crystal, symmetry, case, method, result
rhombohedral ordered AlP0.6As0.4, R3m, -, PBE, energy of formation -0.57 eV/atom
Zr4C3N, R-3m, -1.5% biaxial strain in the (0001) plane, PET-OMAD-S (machine-learned potential), "energy relative to the unstrained cell 7.804 meV/atom; mean in-plane stress, positive in tension -6.835 GPa"